Calculations on perovskite (SrTiO₃)_8 containing 1 substitutional Zn at Sr positions (stress-free, space group Amm2, pseudocubic axes a ≤ b ≤ c, single domain at 0 K and fixed strain) with r2SCAN+rVV10 with PBEsol's Born charges and ε∞ (remark: this method missed its lab check; the cell is polar, so this may be a frozen ferroelectric's response; omits the quantum motion that keeps real SrTiO3 non-polar) yield a smallest principal static dielectric constant εs,min of 34.2, an intermediate principal static dielectric constant of 60.7 and a largest principal zero-frequency dielectric constant of 180. With GGA-PBEsol, we obtain for a (110)-oriented TiO₂/ZrO₂ superlattice in the rutile structure (layers alternately 2 and 2 cation planes thick, stress-free, space group P1̄, a ≤ b in the ideal rutile setting, mechanically clamped single-domain response at 0 K) (remark: the same calculation in r2SCAN+rVV10 missed its lab check; undoped rutile TiO2 comes out much too soft) a smallest principal static dielectric constant εs,min of 26.5, an intermediate principal static dielectric constant of 55.4 and a largest principal zero-frequency dielectric constant of 86.5. With GGA-PBEsol, we obtain for rutile TiO₂ ((111) film at -3% biaxial strain, space group Cm, the ideal rutile cell's axes a ≤ b, single domain at 0 K and fixed strain) (remark: the same calculation in r2SCAN+rVV10 missed its lab check; functionals disagree over twofold along one direction; functionals disagree on how polar it is; the cell is polar, so this may be a frozen ferroelectric's response; undoped rutile TiO2 comes out much too soft) a smallest principal static dielectric constant εs,min of 89.4, an intermediate principal static dielectric constant of 132 and a largest principal zero-frequency dielectric constant of 153. With GGA-PBEsol, we obtain for the 16-formula-unit anatase TiO₂ cell containing 1 substitutional Ca_Ti and 2 interstitial H_i (energetically most favorable arrangement found, stress-free cell (C2), referred to ideal anatase axes with a ≤ b, mechanically clamped single-domain response at 0 K) (remark: the same calculation in r2SCAN+rVV10 missed its lab check) a smallest principal static dielectric constant εs,min of 28.7, an intermediate principal static dielectric constant of 51.6 and a largest principal zero-frequency dielectric constant of 56.1. With r2SCAN+rVV10 with PBEsol's Born charges and ε∞, we obtain for Hf-doped rutile TiO₂ (6 Hf replacing Ti in 8 formula units) (monodomain at 0 K under constant strain, modeled by a single stress-free quasirandom cell in Cm, axes of the ideal rutile parent with a ≤ b) (remark: this method missed its lab check; the cell is polar, so this may be a frozen ferroelectric's response; undoped rutile TiO2 comes out much too soft) a smallest principal static dielectric constant εs,min of 32.9, an intermediate principal static dielectric constant of 36.5 and a largest principal zero-frequency dielectric constant of 39.4. Calculations on perovskite SrHfO₃ with 1 V_Sr + 1 V_O per 8 f.u. (stress-free Pm cell, most stable ordering found, pseudocubic frame with a ≤ b ≤ c, single-domain state at 0 K, strain held fixed) with r2SCAN+rVV10 with PBEsol's Born charges and ε∞ (remark: this method missed its lab check) yield a smallest principal static dielectric constant εs,min of 20.9, an intermediate principal static dielectric constant of 24.2 and a largest principal zero-frequency dielectric constant of 29.1. With LDA, we obtain for the Ca₄Zr₃O₁₀ member of the Ruddlesden-Popper homologous series (stress-free, space group P21/c, the ideal Ruddlesden-Popper cell's axes a ≤ b, single domain at 0 K and fixed strain) (remark: the Ruddlesden-Popper cell can't hold tilts that may lower it) a smallest principal static dielectric constant εs,min of 22.2, an intermediate principal static dielectric constant of 25.9 and a largest principal zero-frequency dielectric constant of 26.9. Calculations on rutile TiO₂ codoped with 4 Sc_Ti and 4 Sb_Ti per 8 f.u. (lowest arrangement found, stress-free, space group Cmmm, the ideal rutile cell's axes a ≤ b, single domain at 0 K and fixed strain) with LDA (remark: the same calculation in r2SCAN+rVV10 missed its lab check; undoped rutile TiO2 comes out much too soft) yield a smallest principal static dielectric constant εs,min of 13.4, an intermediate principal static dielectric constant of 14.5 and a largest principal zero-frequency dielectric constant of 15.1. Calculations on Hf-doped rutile TiO₂ (1 Hf replacing Ti in 8 formula units) (monodomain C2/m phase under (001) epitaxial strain of -2%, referred to ideal rutile axes a ≤ b, fixed-strain response at 0 K) with GGA-PBEsol (remark: the same calculation in r2SCAN+rVV10 missed its lab check; undoped rutile TiO2 comes out much too soft) yield a smallest principal static dielectric constant εs,min of 120, an intermediate principal static dielectric constant of 137 and a largest principal zero-frequency dielectric constant of 424. With LDA, we obtain for TiO₂:Al,F (rutile, 1 Al_Ti + 1 F_O in 8 f.u.) (most stable structure found, P1 symmetry, monodomain (101) film epitaxially constrained to SnO₂, axes referred to ideal rutile, evaluated at fixed strain and 0 K) (remark: the same calculation in r2SCAN+rVV10 missed its lab check; for one orientation of the dopants; the cell is polar, so this may be a frozen ferroelectric's response; undoped rutile TiO2 comes out much too soft) a smallest principal static dielectric constant εs,min of 48.5, an intermediate principal static dielectric constant of 62.3 and a largest principal zero-frequency dielectric constant of 105. With r2SCAN+rVV10 with PBEsol's Born charges and ε∞, we obtain for the perovskite modification of BaZrO₃ ((110) film at +2% biaxial strain, space group Ibam, pseudocubic axes a ≤ b, single domain at 0 K and fixed strain) (remark: not checked against measurements) a smallest principal static dielectric constant εs,min of 45.2, an intermediate principal static dielectric constant of 63.0 and a largest principal zero-frequency dielectric constant of 89.0. With LDA, we obtain for anatase TiO₂:Te (3 Te_Ti per 8 f.u.) (SQS, no configurational averaging, zero-stress cell, space group: P1, axes: ideal anatase, a ≤ b, single domain, strain-clamped, 0 K) (remark: the same calculation in r2SCAN+rVV10 missed its lab check; the anatase cell is partly reconstructed; the cell is polar, so this may be a frozen ferroelectric's response) a smallest principal static dielectric constant εs,min of 20.8, an intermediate principal static dielectric constant of 27.9 and a largest principal zero-frequency dielectric constant of 44.6. Calculations on Ruddlesden-Popper Ca2TiO4 (stress-free, space group Pbca, the ideal Ruddlesden-Popper cell's axes a ≤ b, single domain at 0 K and fixed strain) with GGA-PBEsol (remark: the same calculation in r2SCAN+rVV10 missed its lab check) yield a smallest principal static dielectric constant εs,min of 18.6, an intermediate principal static dielectric constant of 78.2 and a largest principal zero-frequency dielectric constant of 94.3. Calculations on a perovskite cell of 8 CaTiO₃ units with co-substitution of 2 Ca by La and 2 Ti by Ga (one quasi-random cell, stress-free, space group Pm, pseudocubic axes a ≤ b ≤ c, single domain at 0 K and fixed strain) with GGA-PBEsol (remark: the same calculation in r2SCAN+rVV10 missed its lab check; the perovskite cell's tilts and polarity may come from its cation order; a very soft mode makes the permittivity uncertain along one axis; functionals disagree over twofold along one direction; the cell is polar, so this may be a frozen ferroelectric's response; r2SCAN+rVV10 overestimates undoped CaTiO3's permittivity) yield a smallest principal static dielectric constant εs,min of 88.0, an intermediate principal static dielectric constant of 344 and a largest principal zero-frequency dielectric constant of 384. With GGA-PBEsol, we obtain for bismuth-doped TiO₂ anatase (2 Bi in place of titanium and 1 vacant oxygen site in 12 formula units) (energetically most favorable arrangement found, stress-free cell (P1), referred to ideal anatase axes with a ≤ b, mechanically clamped single-domain response at 0 K) (remark: the same calculation in r2SCAN+rVV10 missed its lab check; the anatase cell is partly reconstructed) a smallest principal static dielectric constant εs,min of 21.8, an intermediate principal static dielectric constant of 29.5 and a largest principal zero-frequency dielectric constant of 33.5. With LDA, we obtain for Al/Ta co-substituted anatase TiO₂ with 4 Al and 4 Ta on the Ti sublattice per 8 f.u. (most stable configuration found, cell and ions fully relaxed, P2/c symmetry, ideal anatase axes (a ≤ b), single-domain response at fixed strain, T = 0 K) (remark: the same calculation in r2SCAN+rVV10 missed its lab check) a smallest principal static dielectric constant εs,min of 12.0, an intermediate principal static dielectric constant of 12.9 and a largest principal zero-frequency dielectric constant of 14.4. With LDA, we obtain for perovskite BaTiO3 with 1 Ca for Ti and 1 O vacancy in 8 formula units (lowest arrangement found, stress-free, space group Pm, pseudocubic axes a ≤ b ≤ c, single domain at 0 K and fixed strain) (remark: the same calculation in r2SCAN+rVV10 missed its lab check; a lower form of the perovskite cell exists; a very soft mode makes the permittivity uncertain along one axis; functionals give different space groups; the cell is polar, so this may be a frozen ferroelectric's response) a smallest principal static dielectric constant εs,min of 26.2, an intermediate principal static dielectric constant of 28.0 and a largest principal zero-frequency dielectric constant of 310. Calculations on Sc-doped rutile TiO₂ (3 Sc on Ti sites and 1 on interstitial sites per 16 f.u.) (configuration: lowest energy found, geometry: stress-free, space group: P1, axes: ideal rutile with a ≤ b, single domain, 0 K, fixed strain) with GGA-PBEsol (remark: the same calculation in r2SCAN+rVV10 missed its lab check; the rutile cell can't hold a distortion that may lower it; undoped rutile TiO2 comes out much too soft) yield a smallest principal static dielectric constant εs,min of 32.1, an intermediate principal static dielectric constant of 54.9 and a largest principal zero-frequency dielectric constant of 73.8. With LDA, we obtain for TiO₂:Ta,N (rutile, 1 Ta_Ti + 1 N_O in 16 f.u.) (lowest-energy config. found, zero-stress cell, s.g. Cm, ideal-rutile axes a ≤ b, monodomain, const. strain, 0 K) (remark: the same calculation in r2SCAN+rVV10 missed its lab check; functionals disagree over twofold along one direction; functionals disagree on how polar it is; the cell is polar, so this may be a frozen ferroelectric's response; undoped rutile TiO2 comes out much too soft) a smallest principal static dielectric constant εs,min of 182, an intermediate principal static dielectric constant of 257 and a largest principal zero-frequency dielectric constant of 319. With GGA-PBEsol, we obtain for perovskite CaHfO3 ((110) film at -2% biaxial strain, space group Pnma, pseudocubic axes a ≤ b, single domain at 0 K and fixed strain) (remark: not checked against measurements) a smallest principal static dielectric constant εs,min of 24.4, an intermediate principal static dielectric constant of 25.5 and a largest principal zero-frequency dielectric constant of 29.7. With LDA, we obtain for Ruddlesden-Popper Sr3Ti2O7 with 4 Ba for Sr in 2 formula units (lowest arrangement found, stress-free, space group I4/mmm, the ideal Ruddlesden-Popper cell's axes a ≤ b, single domain at 0 K and fixed strain) (remark: the same calculation in r2SCAN+rVV10 missed its lab check; a very soft mode makes the permittivity uncertain along one axis; functionals disagree over twofold along one direction; functionals disagree on whether it's polar) a smallest principal static dielectric constant εs,min of 27.2, an intermediate principal static dielectric constant of 930 and a largest principal zero-frequency dielectric constant of 1220. With GGA-PBEsol, we obtain for the 8-formula-unit anatase TiO₂ cell containing 2 substitutional La_Ti and 2 interstitial H_i (most stable configuration found, cell and ions fully relaxed, P1̄ symmetry, ideal anatase axes (a ≤ b), single-domain response at fixed strain, T = 0 K) (remark: the same calculation in r2SCAN+rVV10 missed its lab check; the anatase cell is partly reconstructed) a smallest principal static dielectric constant εs,min of 16.7, an intermediate principal static dielectric constant of 25.4 and a largest principal zero-frequency dielectric constant of 28.7. With LDA, we obtain for oxygen-deficient Al-doped rutile TiO₂ (2 Ti-site Al and 1 O vacancy in 24 f.u.) (lowest arrangement found, stress-free, space group Amm2, the ideal rutile cell's axes a ≤ b, single domain at 0 K and fixed strain) (remark: the same calculation in r2SCAN+rVV10 missed its lab check; functionals disagree over twofold along one direction; functionals disagree on whether it's polar; the cell is polar, so this may be a frozen ferroelectric's response; undoped rutile TiO2 comes out much too soft) a smallest principal static dielectric constant εs,min of 97.2, an intermediate principal static dielectric constant of 123 and a largest principal zero-frequency dielectric constant of 290. With LDA, we obtain for the perovskite modification of NaTaO₃ ((001)-oriented film under -1% biaxial strain, Pnma phase, pseudocubic axes with a ≤ b, single domain, constant strain, T = 0 K) (remark: the same calculation in r2SCAN+rVV10 missed its lab check; the soft mode is very sensitive to the pseudopotentials) a smallest principal static dielectric constant εs,min of 79.7, an intermediate principal static dielectric constant of 87.5 and a largest principal zero-frequency dielectric constant of 171.